hydroxyl-terminated wurtzite ZnO(0001) with bridging OH at a surface density of 5.6 nm⁻², surface Zn atom (bonded to 3 O, and to C of the adsorbate; 1.0 Å below the adsorbate-free surface's top heavy atom) beside reacted AlEt3 (split into C4H10Al (on O) and C2H5 (on Zn)), adsorbed at an areal density of 0.92/nm² / PBEsol ΔSCF on r²SCAN+rVV10 geometries (remark: its lab check passed, but had no case like this; the slab has an unscreened polarization field; the slab's own field lowers the top's lines by roughly 0.2 eV against the substrate's; other products may be lower) / ΔEB(Zn 2p3/2) relative to the substrate line -0.31 eV